First-principles data

We ran DFT (r2SCAN) on YCu2Zn3 (space group P6/mmm, No. 191) (remark: metallic, and in good metals electrons carry most of the heat) and found that its Wiedemann–Franz electronic thermal conductivity at 300 K is 51 W m⁻¹ K⁻¹, its B/G ratio is 2.03, its longitudinal speed of sound is 4.88 km s⁻¹, its transverse speed of sound is 2.66 km s⁻¹, its average acoustic velocity is 2.97 km s⁻¹, its characteristic Debye temperature Θ is 354 K and its κ_L,min is 0.91 W m⁻¹ K⁻¹.

When Li4Cu2GaGe (space group P-4m2, No. 115) is calculated with DFT (r2SCAN), the PDOS(E_F) of copper 3d orbitals per eV per atom of Cu is 0.13, the PDOS(E_F) of gallium 4s orbitals per eV per atom of Ga is 0.046, the PDOS(E_F) of gallium 4p orbitals per eV per atom of Ga is 0.73, the PDOS(E_F) of germanium 4s orbitals per eV per atom of Ge is 0.030 and the PDOS(E_F) of germanium 4p orbitals per eV per atom of Ge is 0.67.